Computed values

Within r²SCAN+SOC, Sc₁₀Sb₅As₃Se₂ (Pm) (remark: doubtful: it includes the strain energy of another functional's geometry) is found to have an E_mix (ref. Sc₅Sb₄Se and Sc₅As₄Se, both I4/m) of 24.85 meV atom⁻¹.